Computed values

ZrCuGaAl [Pmmm]
functional: r2SCAN
energy of formation: -0.47 eV/atom

tetragonal PdMoZr₄ [P4/mmm]
functional: r2SCAN+SOC
remark: doubtful: it includes the strain energy of another functional's geometry
energy of formation: -0.22 eV/atom

W2Ru6AlGa3 [I4mm]
functional: SCAN+rVV10
remark: doubtful: it includes the strain energy of another functional's geometry
energy of formation: -0.37 eV/atom

monoclinic Ag₂Ru₄WTa [C2/m]
functional: PBEsol
energy of formation: 0.21 eV/atom

PbS2 [I4/mcm]
functional: HSE06
energy of formation: -0.32 eV/atom

trigonal GaAl₃AsBi₃ [P3m1]
functional: SCAN+rVV10
energy of formation: -0.01 eV/atom

Z phase (CrTaN)
functional: MACE-MPA-0 (machine-learned potential)
energy of formation: -0.81 eV/atom

hexagonal LaSr [P-6m2]
functional: PET-OMat-S (machine-learned potential)
energy of formation: 0.15 eV/atom

rhombohedral Pt₂PdTe₃Se₃ [R3]
functional: HSE06
remark: doubtful: it includes the strain energy of another functional's geometry
energy of formation: -0.43 eV/atom

hexagonal AgTi₄C₂Sb [P-6m2]
functional: vdW-DF2
energy of formation: -0.51 eV/atom

orthorhombic HfGe [Cmcm]
functional: PBEsol
energy of formation: -0.71 eV/atom

tetragonal BaCsAs [P4/nmm]
functional: r2SCAN
energy of formation: -0.97 eV/atom

Ta4P4TeSe3 [C2]
functional: vdW-DF-C09
remark: doubtful: it includes the strain energy of another functional's geometry
energy of formation: -0.66 eV/atom

orthorhombic AlCuLa [Imm2]
functional: PET-OMat-S (machine-learned potential)
energy of formation: -0.36 eV/atom

orthorhombic SnCaLi₂Te₂Se₂ [Fmm2]
functional: PBEsol
energy of formation: -0.93 eV/atom

cubic ordered Sr₀.₅Ca₀.₅Cd [Fm-3m]
functional: LDA
energy of formation: -0.36 eV/atom

orthorhombic SnMgAs₂ [Pna2₁]
functional: HSE06
energy of formation: -0.40 eV/atom

orthorhombic NiB (nickel monoboride) [Pnma]
functional: PBEsol
energy of formation: -0.30 eV/atom
measured: NiB (orthorhombic, Cmcm): formation enthalpy = -46.4 kJ/mol, or -0.24 eV/atom (298 K)

cubic ScLiC [F-43m]
functional: SCAN
energy of formation: -0.40 eV/atom

CsSrInCl6 [P312]
functional: r2SCAN+D3(BJ)
energy of formation: -2.13 eV/atom

orthorhombic Rh₂MgCaO₂ [Fmmm]
functional: SevenNet-l3i5 (machine-learned potential)
remark: doubtful: it relaxed to a cell whose proportions differ from the given one's by over 8%
energy of formation: -1.00 eV/atom

CuAu-ordered silver indium diselenide [P-4m2]
functional: r2SCAN+D3(BJ)-ATM
energy of formation: -0.51 eV/atom
measured: AgInSe2 (I-42d): formation enthalpy = -241.8 kJ/mol, or -0.6265 eV/atom

monoclinic Nb₂TaSe₆H₃ [Cm]
functional: SCAN+rVV10
energy of formation: -0.82 eV/atom

tetragonal CaFeO₄ (calcium ferrate(VI)) [I4₁/a]
functional: PBEsol
remark: doubtful: two programs disagree under PBEsol
energy of formation: -1.74 eV/atom

A15 V₃Sb
functional: SevenNet-0 (machine-learned potential)
energy of formation: -0.10 eV/atom

monoclinic Bi₂CaS₄ [C2/m]
functional: SevenNet-0 (machine-learned potential)
energy of formation: -0.87 eV/atom

trigonal Ga₂V₄CN [P-3m1]
functional: PBEsol
energy of formation: -0.75 eV/atom

tetragonal CsIF [I4/mmm]
functional: r2SCAN
energy of formation: -2.03 eV/atom

monoclinic BiLaRbKSe₄ [P2/m]
functional: r2SCAN+SOC
energy of formation: -1.46 eV/atom

tetragonal Al₄Ga₂AuLa [P4/mmm]
functional: PBEsol
energy of formation: -0.50 eV/atom

Hg4Cd3Se2Te5 [R3m]
functional: LDA
remark: doubtful: it includes the strain energy of another functional's geometry
energy of formation: -0.24 eV/atom

monoclinic SnCoLi₂O₄ [P2/m]
functional: SOGGA
remark: doubtful: it includes the strain energy of another functional's geometry
energy of formation: -1.57 eV/atom